Formula & Symmetry & Case & Method & Remark & Result \\
\hline
Rh self-diffusion along the coincidence interface of Rh(111) with O-terminated α-quartz SiO2(0001) & - & 13:4 surface unit cells, twist angle 13.9°, in-plane strain in SiO2 of -1.5% and -1.5% & RPBE & the same calculation in r2SCAN missed its lab check; an idealized interface & Rh vacancy formation energy 0.14 eV \\
P21/c ZrO2 co-doped with 3.12% La and 3.12% Gd on the cation sublattice, charge-compensated by vacancies on 1.56% of O sites & - & zero pressure, one Zr30LaGdO63 SQS & LDA & not checked against measurements & energy relative to the polar o-phase (Pca2_1) -19.2 meV per formula unit \\
Al on Mg(0001) in pseudomorphic registry & - & - & PBEsol & the same calculation in r2SCAN+rVV10 missed its lab check on wetting & wetting energy per atom for monolayer 1 (relative to unstrained bulk metal, negative if wetting is favorable) 0.42 eV; formation energy per atom of monolayer 2 relative to the unstrained bulk metal 0.12 eV; formation energy per atom of monolayer 3 relative to the unstrained bulk metal 0.10 eV; γ(1 ML/substrate) − γ(bare substrate), with μ_metal = E_bulk 0.77 J m-2; −E_ads per atom for the first monolayer, relative to free atoms (positive = bound) 3.39 eV; E_buried − E_overlayer per film atom, for the first monolayer under the top substrate layer -0.25 eV \\
3C-SiC (space group F-43m) doped with 1.5×10²¹ cm⁻³ Te occupying 3.12% of the Si sites & - & neutral dopants in a periodic supercell, lattice constants fixed at the undoped r2SCAN values, -43m site symmetry, without SOC & HSE06 on r²SCAN geometries & this method missed its lab check; another form is close in energy, and other methods may prefer it & Fermi level position above the VBM 3.004 eV; optical effective mass of electrons m*_opt 0.408 m_e; unscreened Drude plasma energy 3.20 eV \\
V_O + H near the interface of a-Al2O3 on a-In3GaZn2O8 & - & within non-crystalline In3GaZn2O8, 2.6 Å from interface no. 1 & HSE06 & one site in one model; the passivant doesn't stay bonded at the defect; not checked against measurements & Eb(H) at constant q = +1 (vs. free H atom, Eb > 0 means bound) 3.26 eV \\
5-atom W cluster on bare Ta-terminated θ-TaN(0001) & - & putative global minimum, unreacted with the surface & r²SCAN+rVV10 & this method missed its lab check; a larger cell may hold a lower, longer shape; the program warned about an electronic state; the slab's magnetism may be an artefact & per-atom dissociation energy of the supported cluster into isolated adatoms 0.64 eV; single-atom removal energy, referenced to an isolated adatom on the surface 0.45 eV; energy per atom relative to the bulk metal 1.23 eV; cohesive energy per atom of the adsorbed cluster, including its bonding to the surface, vs. free atoms (positive = bound) 7.13 eV; binding energy relative to separate adsorbed clusters of 3 and 2 atoms (positive if bound) 0.87 eV \\
a-InGaZnO4 & - & O atom (neighbours Zn at 1.96 Å (which has 4 O), In at 2.15 Å (5 O), In at 2.16 Å (5 O), Zn at 2.36 Å (6 O); H at 2.26 Å; 2.26 Å from the defect) at interstitial H (charge 0; as H on metal; nearest metals Zn at 1.7 Å, Zn at 1.8 Å, In at 2.4 Å, Zn at 2.5 Å and In at 3.2 Å) & r2SCAN & a learned potential made the glass; this form is never the stable one in HSE06 & integrated s spin density within the atom's PAW sphere 0.005 electrons; p contribution to the atom's net spin in its projector augmented-wave (PAW) sphere 0.159 electrons \\
the gas-phase ion-pair formation e⁻ + BF3(OMe2) → BF3⁻ + Me2O⁺ + e⁻ & - & - & ωB97M-V//ωB97X-D3(BJ) & not checked against measurements & thermochemical threshold Eth(0 K) 10.92 eV \\
gas-phase reaction AlH2(iBu) → AlH3 + Me2C=CH2 & - & - & r²SCAN-D4//PBE0-D3(BJ) & the same calculation in ωB97M-V missed its lab check; the saddle lies below the separated products & ΔH^‡(298 K), single step 71.9 kJ/mol \\
the gas-phase ligand exchange WF6 + SiH3N(CH3)2 → W(N(CH3)2)F5 + SiH3F & - & - & PBE0-D3(BJ)//ωB97X-D3(BJ) & not checked against measurements & reaction enthalpy ΔHr (298 K) -60.1 kJ/mol \\
monoclinic HfO2 & P21/c & Y on Hf's site next to interstitial H, charge 0, atom: Hf with 7 O at 2.08 to 2.18 Å and 1 H at 2.34 Å, 2.3 Å from the defect & HSE06 ΔSCF on r²SCAN geometries & such values missed their lab check, which had only other elements; the frozen core may make Hf's shifts 10 to 20% too large & Hf 4f core-level shift (CLS) referenced to the ideal bulk crystal 0.20 eV \\
amorphous Ga-Zn mixed oxide with a molar Ga-to-Zn ratio of 5:1 & - & Ga atom (bonded to 4 O; 3.07 Å from the defect) at interstitial H (charge -1; as H on metal; nearest metals Ga at 1.7 Å, Ga at 2.0 Å, Ga at 2.5 Å, Zn at 2.9 Å and Ga at 3.1 Å) & r2SCAN & such values missed their lab check; a learned potential made the glass; usually not the lowest form at this charge & C_Q(⁷¹Ga) 26.9 MHz; EFG asymmetry parameter η 0.50 \\
dimerized Si(100) (2×1) with a monolayer of H, one on each dimer atom & - & Zr atom (in C6H18N3Zr; bonded to 3 N, and to Si of the surface) of the adsorbed product of the step Si-H* + Zr(NMe2)4 → Si-Zr(NMe2)3* + HNMe2, surface concentration Γ = 0.85 nm⁻² & r²SCAN ΔSCF on r²SCAN+rVV10 geometries & not checked against measurements; the product may have lower forms; less sure for a transition metal in a compound & core-level Zr 3d5/2 binding-energy shift (relative to Zr bonded to 4 N in gaseous Zr(NMe2)4) -0.11 eV; initial-state part of the Zr 3d5/2 shift (relative to Zr bonded to 4 N in gaseous Zr(NMe2)4) 1.32 eV; final-state (screening) part of the Zr 3d5/2 shift (relative to Zr bonded to 4 N in gaseous Zr(NMe2)4) -1.43 eV \\
Hf(NMe2)4 adsorbed on hydroxylated hexagonal La2O3(0001), with 10.0 OH per nm² & - & non-dissociative adsorption, θ = 0.83 nm⁻² & r²SCAN+rVV10 & one of several forms of this termination; the surface is metastable, as it has a lower form & net Bader charge of the adsorbate -0.07 e; adsorbate-induced shift of the vacuum level 1.03 eV \\
Ge–Si scission in SiGe by F⁻(aq) with NH4⁺(aq) (cluster model: GeH2(SiH3)-SiH3) & - & extra explicit H2O: 3, etchant: 1 mol/L, preassociated, pathway: direct, no adduct & LC-ωPBE-D3(BJ)/SMD//B3LYP-D4 & this method missed its lab check; ωB97M-V's barriers for Ge and SiGe are far above those from measured etch rates & Gibbs free energy of activation ΔG‡ at 25 °C for the greatest climb from the reactants or any previously reached minimum 185.3 kJ/mol; lg(k/s⁻¹) per bond from Eyring theory at 25 °C and c(preassociated etchant) = 1 mol/L -19.7 \\
aqueous cleavage of the Si-H bond of Si(OSiH3)3-H (a cluster model of silicon's native oxide) by HF with HCl & - & associative route in 1 M pre-associated etchant with 3 extra explicit solvent waters & ωB97M-V/SMD//B3LYP-D4 & this method missed its lab check & Gibbs free energy of activation ΔG‡ at 25 °C for the greatest climb from the reactants or any previously reached minimum 85.9 kJ/mol; lg(k/s⁻¹) per bond from Eyring theory at 25 °C and c(preassociated etchant) = 1 mol/L -2.3 \\
dissociation of Mo(HCl)(NH2)Cl3* into Mo(NH2)Cl3* and HCl* on Mo/N-terminated β-Mo2N(001) & - & - & harmonic transition-state theory on RPBE//rev-vdW-DF2 & - & log10 of the forward rate coefficient in s⁻¹ at 200 °C 13.0; log10 of the forward rate coefficient in s⁻¹ at 300 °C 13.1; log10 of the forward rate coefficient in s⁻¹ at 400 °C 13.0; log10 of the reverse rate constant in s⁻¹ at 300 °C, per site at unit coverages 12.6 \\
(0001) face of beta-Si3N4 bearing 6.0 NH2 and 6.0 NH species per square nanometre & - & Hf atom (in C13H17HfO; bonded to O and 10 C, and to N of the surface) of the adsorbed product of the step N-H* + Hf(MeCp)2Me(OMe) → N-Hf(MeCp)2(OMe)* + CH4, surface concentration Γ = 0.67 nm⁻² & r²SCAN ΔSCF on r²SCAN+rVV10 geometries & not checked against measurements; the product may have lower forms; less sure for a transition metal in a compound & core-level Hf 4f7/2 binding-energy shift (relative to Hf bonded to O and 11 C in gaseous Hf(MeCp)2Me(OMe)) -0.57 eV; initial-state part of the Hf 4f7/2 shift (relative to Hf bonded to O and 11 C in gaseous Hf(MeCp)2Me(OMe)) 0.29 eV; final-state (screening) part of the Hf 4f7/2 shift (relative to Hf bonded to O and 11 C in gaseous Hf(MeCp)2Me(OMe)) -0.86 eV \\
CO adsorbed on the Rh(211) surface with 5.6 preadsorbed CO per nm² & - & in-plane cell area 1.07 nm² & RPBE//rev-vdW-DF2 & the same calculation in rev-vdW-DF2 missed its lab check on clean surfaces & binding energy to the surface (negative if bound) -1.20 eV; change in adsorbate binding energy from the clean surface (positive = weakened, negative = strengthened) 0.56 eV \\
electron-induced cleavage of a free GaH2(OH) molecule into neutral GaH2, the OH⁺ fragment ion and 2 outgoing electrons & - & - & CCSD(T)//ωB97X-D3(BJ) & not checked against measurements & thermochemical threshold Eth(0 K) 17.60 eV \\
initially bare Mo(110), after adsorbing 7.2 Br per nm² & - & removal of one surface atom as MoBr4(g), 0.84 nm² cell & r²SCAN+rVV10 & not checked against measurements; an upper bound & E_rem, lowest value among the sites found, any ligands sourced from the surface 9.39 eV \\
w-AlN:Sc with Sc at 33.3% of cation sites & - & (0001) film, +3% epitaxial strain, one Al32Sc16N48 SQS supercell, single-domain state & PBEsol & not checked against measurements; functionals disagree widely & piezoelectric modulus e33 4.19 C/m2 \\
CH2CCHCCH on a NiSi(010) surface terminated by both Ni and Si atoms (indexed with b < a < c) & - & - & r²SCAN+rVV10//rev-vdW-DF2 & the same calculation in rev-vdW-DF2 missed its lab check & binding energy to the surface (negative if bound) -5.05 eV; E_form using CH4 gas and H2 gas as references 5.29 eV \\
adatom of lanthanum on the (112)-oriented surface of ThSi2-type LaSi2 terminated by silicon atoms & - & lowest-energy termination, no surface reconstruction & RPBE + transition-state theory with r²SCAN vibrations & the same calculation in r2SCAN missed its lab check on pure metals' adatoms; a lower path may exist; uses lower magnetic states in which it wasn't relaxed; this ideal face wouldn't be stable in equilibrium & log10[Dd (cm²/s)] along [-110] at T = 300 °C -26.9; log10 of the surface-layer thickness–diffusivity product for mass transport (δD, cm^3 s^-1), 100 °C, along [-110], at exact stoichiometry -86.2; log10 of the surface-layer thickness–diffusivity product for mass transport (δD, cm^3 s^-1), 300 °C, along [-110], at exact stoichiometry -59.0; log10 of the surface-layer thickness–diffusivity product for mass transport (δD, cm^3 s^-1), 400 °C, along [-110], at exact stoichiometry -51.5 \\
near-interface N dangling bond back-bonded to three Ga for SiO$_{2}$ on polar GaN faces & - & 0.9 Å into the GaN from interface 2, the N face, (000-1), of GaN against SiO2, total charge +1, reaction: N-H + H on an anion → bare N + H2 & HISS & one path at one site in one model; more than one step, with one saddle converged; the reactants have a lower arrangement; a lower spin state wasn't relaxed; not checked against measurements & Ea (forward) 5.91 eV \\
cubic GaAs & - & As-site Se, chemical potentials referenced to the elemental phases & rev-vdW-DF2 with HSE06 band edges & not checked against measurements & energy of defect formation with the Fermi level at the gap centre -0.09 eV; most stable charge state with the Fermi level at midgap 1 e \\
CoSi & P2_13 & Si-site Zr & RPBE + defect scattering theory & not checked against measurements; only the initial slope, as a whole at.% may add far less & dilute-limit defect resistivity per at.% 166 μΩ cm per at.% \\
gaseous GeMe3(CH2tBu) & - & - & PBE0-D3(BJ) & - & shortest Ge-C distance, centre to ligand 1.955 Å; longest Ge–C distance from central atom to ligand 1.969 Å; intrinsic atomic orbital partial charge on the central germanium 0.99 e; Q_Bader of the central Ge 1.59 e \\
overall ALD reaction IrF6(g) + 3 CH3CH2I(g) → Ir(s) + 3 C2H2(g) + 6 HF(g) + 3 HI(g) & - & - & ωB97M-V with measured sublimation enthalpies & this method missed its lab check & ΔH_298K for the reaction 1.09 eV \\
zinc-blende InP & F-43m & interstitial Si atom, most stable configuration on the diffusion path & r2SCAN & a rival form or path lies close; this method missed its lab check & V_rel (q = +2, EF = VBM) 21.7 Å3; relaxation volume in charge state +2 with the Fermi level at the conduction band minimum 49.1 Å3 \\
zinc-blende GaP & F-43m & Si on Ga's site, charge +1, no free-carrier scattering, 1e20 defects/cm³, 300 K, relaxation-time approximation & r²SCAN + T-matrix and Boltzmann transport & this method missed its lab check on dopants that give free carriers; the defect's scattering is probably a little low & frequency below which phonons carry 50% of the heat 1.9 THz; mean free path below which phonons carry 50% of the heat 720 nm \\
Mo_n (n = 5) on bare rutile-phase TiO2(110) & - & most stable flat-lying geometry & r²SCAN+rVV10 & depends on the slab's thickness; the flat form isn't level & minimum intra-cluster Mo-Mo bond length 2.31 Å; nearest-neighbour distance to surface O 1.99 Å; overall charge state of the cluster from Bader charge analysis 2.73 e; net spin magnetisation of the cluster by Hirshfeld partitioning 0.0 Bohr magnetons; E_adh, frozen free-cluster reference (positive = bound) 10.57 eV \\